With SCAN, we obtain for LiCl (space group P63/mmc) a relative energy (rocksalt phase = 0) of 115.7 meV per atom.
With PET-OMat-S (machine-learned potential), we obtain for ZrN (space group No. 194) a relative energy (rocksalt phase = 0) of 345.1 meV per atom.
With rev-vdW-DF2, we obtain for GeTe (space group No. 72) a relative energy (rocksalt phase = 0) of 161.8 meV per atom.
With SevenNet-l3i5 (machine-learned potential), we obtain for sodalite-type MgO a relative energy (rocksalt phase = 0) of 129.8 meV per atom.
Calculations on rock-salt AgCl (space group Fm-3m) (started as P21/m) with AM05 (remark: doubtful: it includes the strain energy of another functional's geometry) yield a relative energy (rocksalt phase = 0) of 0.03 meV per atom.
Calculations on YN (space group No. 194) with PBEsol yield a relative energy (rocksalt phase = 0) of 124.2 meV per atom.
With rVV10, we obtain for GeS (space group Ibam) a relative energy (rocksalt phase = 0) of 81.53 meV per atom.
Calculations on GeSe (space group P63/mmc) with PBE (remark: doubtful: it includes the strain energy of another functional's geometry) yield a relative energy (rocksalt phase = 0) of 68.86 meV per atom.
With PBE, we obtain for ScAs (space group No. 216) (remark: doubtful: it includes the strain energy of another functional's geometry) a relative energy (rocksalt phase = 0) of 496.6 meV per atom.
With GFN1-xTB (tight binding), we obtain for zincblende PbSe a relative energy (rocksalt phase = 0) of 194.7 meV per atom.
Calculations on BaS (space group P63/mmc) (started as NiAs type) with PBE+D3(BJ) (remark: doubtful: it includes the strain energy of another functional's geometry) yield a relative energy (rocksalt phase = 0) of 116.3 meV per atom.
Calculations on zinc-blende NbN (space group F-43m) with WC (remark: doubtful: it includes the strain energy of another functional's geometry) yield a relative energy (rocksalt phase = 0) of 315.9 meV per atom.
Calculations on zincblende CaS with revPBE+D3(BJ) yield a relative energy (rocksalt phase = 0) of 407.3 meV per atom.
With MEAM (force field), we obtain for AlN a relative energy (rocksalt phase = 0) of -66.22 meV per atom.
With MS2, we obtain for alpha-CsCl (space group Pm-3m) a relative energy (rocksalt phase = 0) of 16.56 meV per atom.
Calculations on PbTe (space group P63/mmc) with rSCAN (remark: doubtful: it includes the strain energy of another functional's geometry) yield a relative energy (rocksalt phase = 0) of 118.2 meV per atom.